Calculated properties

According to GGA-PBEsol, Zr4CrZn3 [P4/mmm] has a calculated band gap of 0.00 eV.
At the GGA-PBEsol level, a neutral Ga vacancy (7-fold site) in HfV6Ga6 [Immm] (26-atom cell) (remark: doubtful: it relaxed to a cell whose proportions differ from the given one's by over 8%) shows a density of states within about 0.4 eV of the Fermi level of 0.836 states/eV per atom.